When a Ti substitutional (Ti_W) (14-fold site) in beta-W (12.5% Ti) is calculated with rSCAN, the density of electronic states g(E) within roughly 0.4 eV on either side of the Fermi level is 0.634 states/eV per atom.

We ran PET-OMat-S (machine-learned potential) on rhombohedral NiPtCoSi3 in R3m, #160 and found that its minimum optical phonon frequency ω_min at the Γ point (imaginary modes negative) is 90.85 cm^-1.